Simulation summary

When Bi replacing Ge (Bi_Ge) in Ge2SiN4 [I-42d] (1 in every 8 substituted) is calculated with DFT (PBE), the total magnetic moment per cell is 0.925 μ_B and the largest single-site spin moment (m_max) is 0.136 μ_B. When a film, in (110) orientation, of NiPt (slab thickness ca. 8 Å, Miller indices {100} in the underlying cubic lattice, Cu substitution at the outermost Pt positions) is calculated with DFT (PBEsol), the vacuum work function is 4.8 eV.